Computed values

Crystal; Symmetry; System; Functional; Remark; Result
monoclinic lead tantalum oxide (PbTa2O6); C2/m, no. 12; -; r2SCAN meta-GGA; without LO-TO splitting; ω_max(Γ) 838 cm^-1
tetragonal Ti-Au-In compound Ti4AuIn3; P4/mmm, no. 123; on the lattice of Zr4AuIn3; r2SCAN meta-GGA; doubtful; electron-phonon mass enhancement parameter λ 0.489
triclinic ZnCdSn2P3As; P1, no. 1; -1% biaxial strain in the (001) plane; r2SCAN meta-GGA; -; calculated minimum direct energy gap 0.755 eV
rhombohedral RbLi2SbBr6; R-3, no. 148; -; HSE06 hybrid DFT; -; "unit cell dimension a 6.962 Å; cell parameter along the c axis 24.97 Å; crystal density 3.329 g/cm^3; mean NN distance 2.809 Å; shortest bond length from Li to its first coordination sphere 2.723 Å; longest Li bond length in the first coordination shell 2.830 Å"
hexagonal Zr-In compound Zr2In; P6_3/mmc, no. 194; -; GAM; -; "elastic stiffness c33 214.3 GPa; elastic stiffness c44 51.61 GPa; ν_H 0.253; longitudinal wave speed c_L in a polycrystal 4.977 km s⁻¹; polycrystalline shear wave velocity 2.862 km s⁻¹; Debye temperature Θ_D from the average sound velocity 333.4 K"
rhombohedral MgPO3; R-3, no. 148; -; DFT (PBEsol); -; K_0 187 GPa
cubic Li-Y-Cu compound LiYCu4; F-43m, no. 216; -; DFT-LDA; -; ΔE_f -0.2 eV atom⁻¹
hexagonal sodium lithium oxide (NaLiO2); P6_3/mmc, no. 194; -; SevenNet-0 (machine-learned potential); -; "elastic stiffness c44 19.67 GPa; ν_H 0.276; longitudinal wave speed c_L in a polycrystal 5.698 km s⁻¹; polycrystalline shear wave velocity 3.170 km s⁻¹; Debye temperature Θ_D from the average sound velocity 476.4 K"
half-Heusler TiRhSb; F-43m, no. 216; -; vdW-DF; -; mean atomic volume 20 A^3/atom
CaMgPH; P4/nmm; -; HSE06 hybrid DFT; -; calculated bandgap energy 1.8 eV
hexagonal diamond Si; P63/mmc; +0.5% uniaxial strain along [0001]; PET-MAD-S 1.6 (machine-learned potential); -; "strain-induced change in total energy 0.319 meV atom⁻¹; applied uniaxial stress (σ > 0 for tension) 0.968 GPa"
Nb11Os; Immm; -; r²SCAN+rVV10; -; mean atomic volume 17 A^3/atom